* thermal Ir ALD recipe on Ir(211) with Ir(HFAC)(CO)2 dosed first and N2H4 second, doses: 10 Pa for 2 s then 100 Pa for 10 s, with 5 s purges, hfac: hexafluoroacetylacetonate: a mean-field microkinetic model on r²SCAN+rVV10//rev-vdW-DF2 (worse than guessing on published processes) (remark: this model missed its lab check; every site acts as a step edge in the model; the precursor already loosens a ligand as it lands; the model has no sink for the precursor's carbon, so any that stays limits growth; self-limited growth, with solid C favoured) net Ir growth per cycle (200 °C) 0.26 atoms/nm², net Ir growth per cycle (300 °C) 2.5 atoms/nm²